First-principles data

compound, space group, case, functional, remark, result
Be₄FeSi, #216, "ruthenium substitutional on iron (Ru_Fe), 1 in 8", DFT (LDA), -, calculated largest spacing between adjacent energy levels near the Fermi level 0.821 eV; calculated E_gap (HOMO-LUMO) 0.821 eV
Ca₂CuPd₂, #71, -, optB88-vdW, -, density of states within about 0.4 eV of the Fermi energy 0.369 states/eV per atom
CuInSc, #157, -, hybrid DFT (HSE06), -, density of states within about 0.4 eV of the Fermi energy 0.340 states/eV per atom
Au₅MnZn₂, #55, "neutral missing gold atom (v_Au) (site 1 of 3), 32-atom cell", r2SCAN+rVV10, -, density of states within about 0.4 eV of the Fermi energy 0.322 states/eV per atom; spin polarization P close to the Fermi level -11.33 %; net spin magnetisation per cell 17.28 μB; maximum atom-resolved spin moment 4.302 μB
InMgPt₂, #123, "lead substitutional on indium (Pb_In), 1 in 8", DFT (r2SCAN), -, substitution energy E_sub 1.45 eV
Ir₂RuW₃, #123, "(101)-oriented surface, 8.0 Å film", r2SCAN+SOC, -, density of states within about 0.2 eV of the Fermi energy 0.896 states/eV per atom
MgO₃Si post-perovskite, #63, "carbon substitutional on oxygen (C_O) (site 2 of 2), 1 in 36", DFT (r2SCAN), -, cell length a 2.699 Å; cell parameter along the b axis 9.179 Å; c 6.632 Å; ⟨d⟩ from the doped site to its 2 NNs 1.895 Å; relative change in mean atomic volume 1.125 %
FeGaMnMo, #216, -, DFT (r2SCAN), -, E_form 0.10 eV atom⁻¹
InSY₃, #63, "(100)-oriented surface, 5.8 Å film", DFT (r2SCAN), -, density of states within about 0.2 eV of the Fermi energy 0.910 states/eV per atom
Au₃Ba₂CaSn₄, #115, "neutral calcium-on-barium antisite (Ca_Ba), 30-atom cell, from the pure elements", WC, doubtful: it includes the strain energy of another functional's geometry, ΔE_f 0.90 eV
Al₄GaZn₃, #166, -, MACE-MPA-0 (machine-learned potential), -, mean atomic volume 16.3 Å³/atom
InGa4P3As2, Imm2, -, hybrid DFT (HSE06), -, calculated VBM–CBM gap 1.87 eV